Crystal  Symmetry  Case  Functional  Remark  Result
Ge5Te4Se  I4/mmm  -  HSE06  -  calculated smallest valence-to-conduction band separation at the same k-point 0.36 eV
DyCrO3  Pnma  -  r2SCAN+rVV10, for its lowest face  4f levels left out  E_surf 2.00 J/m^2; ionisation energy (IE) for this crystal face 5.11 eV
NiPrGe3  Cmmm, #65  (101) face, spin polarization neglected  r2SCAN  -  E_vac − EF 3.69 eV
Ho3AsS2  Immm, #71  -  r2SCAN+rVV10  -  average volume per atom 21.4 Å^3/atom
normal spinel magnesium aluminium oxide  -  (100) face, atoms: as cut  r2SCAN+rVV10  a learned potential puts a cut that couldn't be used 0.15 J/m² lower  semilocal ionisation potential IP = E_vac − EV 4.82 eV; χ (semilocal DFT) -1.39 eV
pyrochlore lutetium digermanate  Fd-3m, #227  (211) face  r2SCAN  -  E_surf 2.22 J/m^2
Ca2Ge7O16  P-4b2  interstitial O  the study of a defect (r2SCAN, against HSE06's band edges)  -  E_form (mid-gap Fermi level, growth conditions favoring the defect) 2.87 eV; formation energy of the interstitial with the Fermi level at midgap, referenced to the pure element 1.77 eV
Ni4Ge3Si  P21/m  (011) surface, no spin  r2SCAN  -  E_vac − EF 4.68 eV
YDy6Pr17O36  P1, #1  -  r2SCAN  -  density ρ 6.60 g/cm3; energy relative to competing phases 4 meV per atom
Ba2La3Ti3NbO15  P3c1  -  HSE06  -  calculated energy gap 4.34 eV
Mo2Er2C3  C2/m, #12  -  a learned potential, on slabs that it relaxed and DFT didn't  -  Wulff-averaged surface energy from slabs optimized by a machine learning interatomic potential without DFT relaxation 2.16 J/m^2; Wulff area fraction of the main facet family from slabs relaxed with a machine-learning potential but not with DFT 47 %; flatness of the Wulff construction from slabs optimized with a machine-learned interatomic potential and not with DFT 1.02; Wulff shape elongation (MLIP-relaxed slabs, no DFT relaxation) 1.15; Wulff shape sphericity (MLIP-relaxed slabs, no DFT relaxation) 0.90
CrB-type scandium monosilicide  Cmcm, #63  -  r2SCAN  -  shear modulus 76 GPa; modulus of elasticity 184 GPa